Simulation summary

At the transition-state theory on HSE06-D3(BJ)//r²SCAN+rVV10 level, the reaction O-H* + MoCp2H2 → O-MoH(C5H5)2* + H2 (MoCp2H2 = bis(cyclopentadienyl)dihydridomolybdenum) on amorphous SiO2 surface with an OH density of 4.1 nm⁻² (1.45 nm² cell, gas at 10 Pa) (remark: r2SCAN+rVV10 missed its lab check on sticking probabilities; a higher saddle may lie on the way; one patch of a glass that a learned potential made; the adsorbed and transition states count from slightly different forms of the surface; the reference surface relaxed to a lower form; the slab has a lower form; the surface rearranged as it relaxed) shows a Arrhenius activation energy of the reaction from the adsorbed state (250 °C) of 1.55 eV and a log10 of the rate constant of the reaction from the adsorbed state in s⁻¹ (250 °C) of -1.9.